First-principles data

Nb<sub>4</sub>W<sub>2</sub>CoAl (#166) | MACE-MPA-0 (machine-learned potential) | G<sub>VRH</sub>: 59.58 GPa | VRH Young's modulus: 163.0 GPa | elastic stiffness c11: 297.8 GPa | elastic stiffness c12: 170.0 GPa | elastic stiffness c13: 155.1 GPa | elastic stiffness c33: 296.5 GPa
CaRuCuSi<sub>2</sub> (#5) | MACE-MPA-0 (machine-learned potential) | G<sub>VRH</sub>: 50.92 GPa | VRH Young's modulus: 130.0 GPa | largest normal-mode wavenumber at the simulation cell's Brillouin-zone center: 345.9 1/cm | ΔE relative to the I-4m2 configuration: -23.98 meV per atom | isotropic Poisson ratio (VRH): 0.277 | longitudinal sound velocity v<sub>l</sub> (polycrystalline): 5.670 km s⁻¹
Ba<sub>2</sub>TaSnO<sub>6</sub> (#123) | MACE-MPA-0 (machine-learned potential) | G<sub>VRH</sub>: 71.53 GPa | VRH Young's modulus: 173.1 GPa | elastic stiffness c11: 222.8 GPa | elastic stiffness c12: 56.97 GPa | elastic stiffness c13: 46.64 GPa | elastic stiffness c33: 161.2 GPa
Mo<sub>3</sub>Ni<sub>2</sub>AgAl<sub>15</sub> (#8) | EAM (force field) (remark: doubtful: it relaxed to a cell whose proportions differ from the given one's by over 8%) | G<sub>VRH</sub>: 27.54 GPa | VRH Young's modulus: 74.16 GPa | isotropic Poisson ratio (VRH): 0.347 | longitudinal sound velocity v<sub>l</sub> (polycrystalline): 5.130 km s⁻¹ | polycrystalline transverse sound velocity: 2.485 km s⁻¹ | θ<sub>D</sub> from elastic constants: 328.1 K
CuAlSTe (#24) | PET-OMat-S (machine-learned potential) | G<sub>VRH</sub>: 27.54 GPa | VRH Young's modulus: 71.73 GPa | isotropic Poisson ratio (VRH): 0.302 | longitudinal sound velocity v<sub>l</sub> (polycrystalline): 4.640 km s⁻¹ | polycrystalline transverse sound velocity: 2.471 km s⁻¹ | θ<sub>D</sub> from elastic constants: 288.9 K
MgAg<sub>2</sub>SiTeSe<sub>3</sub> (#8) | PET-OMat-S (machine-learned potential) | G<sub>VRH</sub>: 14.07 GPa | VRH Young's modulus: 38.21 GPa | isotropic Poisson ratio (VRH): 0.358 | longitudinal sound velocity v<sub>l</sub> (polycrystalline): 3.633 km s⁻¹ | polycrystalline transverse sound velocity: 1.709 km s⁻¹ | θ<sub>D</sub> from elastic constants: 190.3 K
Cs2Sr2PAs (P4mm) | PET-OMAD-S (machine-learned potential) | G<sub>VRH</sub>: 8.32 GPa | VRH Young's modulus: 21.82 GPa | elastic stiffness c11: 36.77 GPa | elastic stiffness c12: 6.41 GPa | elastic stiffness c13: 13.24 GPa | elastic stiffness c33: 33.99 GPa
Ti<sub>4</sub>WCo (#65) | EAM (force field) | G<sub>VRH</sub>: 44.37 GPa | VRH Young's modulus: 120.7 GPa | isotropic Poisson ratio (VRH): 0.359 | longitudinal sound velocity v<sub>l</sub> (polycrystalline): 5.261 km s⁻¹ | polycrystalline transverse sound velocity: 2.464 km s⁻¹ | θ<sub>D</sub> from elastic constants: 324.8 K
K<sub>2</sub>PdF<sub>3</sub>Cl (#38) | DFT (PBEsol) | G<sub>VRH</sub>: 11.09 GPa | VRH Young's modulus: 28.33 GPa | isotropic Poisson ratio (VRH): 0.278 | longitudinal sound velocity v<sub>l</sub> (polycrystalline): 3.277 km s⁻¹ | polycrystalline transverse sound velocity: 1.818 km s⁻¹
V<sub>2</sub>MnIr<sub>9</sub> (#123) | SevenNet-0 (machine-learned potential) (remark: not the ground state) | G<sub>VRH</sub>: 81.84 GPa | VRH Young's modulus: 221.5 GPa | elastic stiffness c11: 327.7 GPa | elastic stiffness c12: 217.9 GPa | elastic stiffness c13: 215.4 GPa | elastic stiffness c33: 309.0 GPa
PdAg (#11) | EAM (force field) | G<sub>VRH</sub>: 38.55 GPa | VRH Young's modulus: 106.0 GPa | isotropic Poisson ratio (VRH): 0.374 | longitudinal sound velocity v<sub>l</sub> (polycrystalline): 4.126 km s⁻¹ | polycrystalline transverse sound velocity: 1.850 km s⁻¹ | θ<sub>D</sub> from elastic constants: 247.6 K
TiMn2Ga (Fm-3m) | SevenNet-0 (machine-learned potential) | G<sub>VRH</sub>: 58.16 GPa | VRH Young's modulus: 156.5 GPa | elastic stiffness c11: 239.2 GPa | elastic stiffness c12: 133.8 GPa | elastic stiffness c44: 62.09 GPa | isotropic Poisson ratio (VRH): 0.346
MoAu<sub>7</sub> (#187) | PET-OMat-S (machine-learned potential) | G<sub>VRH</sub>: 28.36 GPa | VRH Young's modulus: 79.51 GPa | elastic stiffness c11: 166.5 GPa | elastic stiffness c12: 131.0 GPa | elastic stiffness c13: 108.3 GPa | elastic stiffness c33: 188.0 GPa
NiPt2Al4 (C2/m) | SevenNet-0 (machine-learned potential) | G<sub>VRH</sub>: 28.00 GPa | VRH Young's modulus: 77.96 GPa | isotropic Poisson ratio (VRH): 0.392 | longitudinal sound velocity v<sub>l</sub> (polycrystalline): 4.281 km s⁻¹ | polycrystalline transverse sound velocity: 1.802 km s⁻¹ | θ<sub>D</sub> from elastic constants: 244.3 K
FeAl6Ge2 (P-62m) | MACE-MPA-0 (machine-learned potential) | G<sub>VRH</sub>: 23.45 GPa | VRH Young's modulus: 64.39 GPa | elastic stiffness c11: 119.6 GPa | elastic stiffness c12: 77.88 GPa | elastic stiffness c13: 65.50 GPa | elastic stiffness c33: 106.9 GPa
Al4NPAs2 (P-4m2) | DFT (r2SCAN) | G<sub>VRH</sub>: 55.51 GPa | VRH Young's modulus: 140.0 GPa | elastic stiffness c11: 187.2 GPa | elastic stiffness c12: 47.39 GPa | elastic stiffness c13: 71.63 GPa